Computed values

Task: estimate the r2SCAN result for an O atom (bonded to 3 In and 1 Zn; 3.19 Å from the defect) at an O vacancy (charge 0; the missing O was bonded to 2 In and 2 Zn; nearest metals In at 1.8 Å, In at 1.9 Å, Zn at 2.0 Å, Zn at 2.6 Å and Ga at 3.7 Å) in non-crystalline In–Ga–Zn oxide with [In]:[Ga]:[Zn] = 5:1:6 (remark: not checked against measurements; a learned potential made the glass; with the core hole its sign may differ).
Answer: initial-state O 1s binding-energy shift (relative to its element's mean in the defect-free film) 0.21 eV and initial-state O 1s binding-energy shift (relative to the same atom without the defect) -0.16 eV

Task: estimate the r2SCAN result for an O atom (bonded to 1 In, 2 Ga and 1 Zn at 1.92 to 2.28 Å) in non-crystalline In–Ga–Zn oxide with [In]:[Ga]:[Zn] = 2:3:1 (sample 6, generated by quenching, no defect introduced) (remark: such values missed their lab check; a learned potential made the glass).
Answer: quadrupole coupling C_Q of ¹⁷O 2.61 MHz and field-gradient asymmetry η 0.19

Task: estimate the r²SCAN+rVV10 result for a single Bi adatom at an A step (with a square microfacet) of Pd(111) (remark: this method missed its lab check on metal adatoms; the slab's magnetism may be an artefact).
Answer: adsorption energy at the step's foot, from the free atom (negative if bound) -5.046 eV

Task: estimate the DD-r²SCAN result for Rh(Ti) in antiferrodistortive SrTiO₃ (total magnetic moment 1 μB for q = 0 and 0 μB for q = -1) (remark: depends on the cell's size; may include a distortion of the host itself; such values missed their lab check).
Answer: emission width at 0 K (electron capture at charge 0) 0.54 eV

Task: estimate the HSE06 on r²SCAN geometries result for the F-43m InSb host with beryllium incorporated at 3.12% of the indium lattice positions (4.5×10²⁰ cm⁻³) (ordered doping with neutral centers, lattice parameters constrained to undoped r2SCAN+rVV10 values, excluding spin-orbit coupling) (remark: not checked against measurements).
Answer: shift of the valence band edge on doping (aligned at the host's cores) 0.046 eV, spectral weight kept by the valence band edge 98 %, share of the valence band edge on Be 0.3 %, shift of the conduction band edge on doping (aligned at the host's cores) 0.057 eV, spectral weight kept by the conduction band edge 99 % and share of the conduction band edge on Be 1.0 %

Q: What does r²SCAN+rVV10 on rescaled r²SCAN geometries give for interstitial phosphorus (Pᵢ) diffusion in Si2 Ti1 (space group Cmcm) (in its equilibrium configuration P kicks out a host Si atom and occupies its site) (remark: not checked against measurements; the lowest interstitial has a host atom off its site, which may take a high barrier to reach; in the undisturbed crystal it would dissolve less, bind to vacancies more strongly and perhaps move faster; a lower path may have been missed; reaching this path from the most stable site may cost more)?
A: The migration barrier for diffusion along [001] (without zero-point energy) is 0.87 eV and the migration barrier for diffusion along [001] (with zero-point energy from r2SCAN) is 0.86 eV.

Task: estimate the r2SCAN result for an In atom (bonded to 5 O; to 6 O without the defect; 2.66 Å from the defect) at an O vacancy (charge +2; the missing O was bonded to 2 In and 1 Zn; nearest metals Zn at 2.4 Å, Zn at 2.6 Å, In at 2.7 Å, In at 3.0 Å and In at 3.1 Å) in amorphous In-Ga-Zn oxide (In:Ga:Zn = 2:1:3) (remark: not checked against measurements; a learned potential made the glass; without the cell's charged background, about 0.2 eV higher per unit of positive charge; with the core hole its sign may differ).
Answer: initial-state In 1s binding-energy shift (relative to its element's mean in the defect-free film) 0.36 eV and initial-state In 1s binding-energy shift (relative to the same atom without the defect) 0.19 eV

Task: estimate the rev-vdW-DF2 result for the splitting of surface-bound NO into adsorbed nitrogen and oxygen atoms on Ir(100) (remark: this method missed its lab check).
Answer: activation barrier from the adsorbed reactant 0.26 eV

Task: estimate the r²SCAN ΔSCF on r²SCAN+rVV10 geometries result for a C atom (in C2H8AlN2; bonded to 3 H and C) of the adsorbed product of the step N-AlEt2* + N2H4 → N-AlEt(NHNH2)* + C2H6 (earlier: AlEt3 monomer binds at N-H and loses Et as C2H6) on AlN(101̄0) with one NH₂ on each surface Al atom and one H on each surface N atom (coverage 1.08 × 10¹⁴ cm⁻²) (remark: its lab check passed, but had no case like this; the product may have lower forms).
Answer: core-level C 1s binding energy (from the vacuum level of the adsorbate-free surface, calibrated to one measured line) 288.92 eV

Task: estimate the HSE06 result for an O vacancy near the interface of HfO2/SiO2 on Si(001) (model 2) (2.4 Å deep in a-SiO₂ beyond interface no. 3 (second interface of SiO₂ with HfO₂), site bound to 2 Si) (remark: one site in one model).
Answer: net spin moment (charge state 0) 0.00 μB and shortest distance across the vacancy, Si-Si (charge state 0) 2.51 Å

Q: What does ωB97M-V/SMD//B3LYP-D4 give for Ge-Si bond oxidation in an aqueous medium with H₂SO₅ as the oxidizing agent (SiGe represented by a GeH(OH)₂-SiH₃ cluster) (3 extra explicit H2O, preassociated etchant at 1 mol/L, multistep oxidation) (remark: this method missed its lab check)?
A: The electronic energy of the reactant complex relative to the separated reactants is -54.7 kJ/mol, the electronic energy of the first transition state relative to the separated reactants (Si-O forms and 2 H transfers) is 21.5 kJ/mol, the electronic energy of the first intermediate relative to the separated reactants (with the bond whole) is 4.4 kJ/mol, the electronic energy of the second transition state relative to the separated reactants (Ge-Si breaks and H transfer) is 21.5 kJ/mol, the electronic energy of the second intermediate relative to the separated reactants (with the bond broken and nothing in its place) is -56.6 kJ/mol and the electronic energy of the third transition state relative to the separated reactants (Ge-O forms, O-O breaks and 3 H transfers) is -10.2 kJ/mol.

Q: What does a collision-limit estimate on ωB97M-V//PBE0-D3(BJ) give for the gas-phase reaction Ga(Me-amd)3 → Ga(Me-amd)2 + Me-amd (Me-amd: N,N'-dimethylacetamidinato) (remark: not checked against measurements)?
A: The log10 of an upper bound on the high-pressure rate constant in s⁻¹ (200 °C) is -18.6, the log10 of an upper bound on the high-pressure rate constant in s⁻¹ (300 °C) is -11.6 and the log10 of an upper bound on the high-pressure rate constant in s⁻¹ (400 °C) is -6.8.

Q: What does RPBE give for a perfect crystal of fluorite CoSi2 (minimal cell that admits no slip, under tension along the (111) plane normal at 0 K, no transverse strain or shear, positive stress means tension) (remark: not fully relaxed)?
A: The normal stress (at 30% strain) is 19.1 GPa.

Task: estimate the r2SCAN result for an O atom (bonded to 2 In and 2 Zn; 3.09 Å from the defect) at an O vacancy holding one H (charge -1; as H on metal; the missing O was bonded to 2 In and 1 Ga; nearest metals In at 2.0 Å, In at 2.1 Å, Ga at 2.1 Å, Zn at 2.7 Å and Zn at 3.2 Å) in amorphous In-Ga-Zn oxide (In:Ga:Zn = 2:1:1) (remark: not checked against measurements; a learned potential made the glass; it may ionize in a larger cell; metals trap two of the electrons, and in HSE06 such forms are almost never as stable as charge +1; without the cell's charged background, about 0.2 eV higher per unit of positive charge; with the core hole its sign may differ).
Answer: initial-state O 1s binding-energy shift (relative to its element's mean in the defect-free film) 0.30 eV and initial-state O 1s binding-energy shift (relative to the same atom without the defect) 0.24 eV

Q: What does HSE06 give for the As(Ge)–C(Ge) complex in diamond-cubic Ge (space group Fd3̄m) (total magnetic moment 0 μB for q = +1 and 1 μB for q = 0) (remark: the pair isn't bound at some charges)?
A: The mass-weighted displacement ΔQ between the charge states (+1/0) is 5.38 amu^½ Å and the largest displacement of an atom between the charge states (+1/0) is 0.58 Å.

Task: estimate the BEEF-vdW on rev-vdW-DF2 geometries result for an ordered monolayer of the carboxylic acid C12H22O2 (R-COOH → RCOO* + H*, R = undec-10-enyl, H* on a surface anion) on clean GaN(101̄0) surface (molecules packed at 2.43 per nm², 2 to a cell) (remark: this kind of calculation missed its lab check; such changes were mostly too negative).
Answer: change in work function on coating (the step in the vacuum level, with no band bending) -1.06 eV